DFT results

Q: What does HISS give for Ga on Al's site near the interface of amorphous Al2O3 on amorphous InGaZn4O7 (5.2 Å into the amorphous Al2O3 from interface 1, at a site bonded to 4 O) (remark: one site in one model; shallow levels aren't counted)?
A: The stable charge across the gap of amorphous InGaZn4O7 is 0.00 e.

Task: estimate the r²SCAN result for an O vacancy near the interface of amorphous HfO2 on amorphous InGaZn4O7 (1.8 Å into the amorphous HfO2 from interface 2, at a site bonded to 3 Hf) (remark: one site in one model; shallow levels aren't counted; the defect moves or rebonds away from this site; a lower structure may be missing).
Answer: stable charge across the gap of amorphous InGaZn4O7 2 e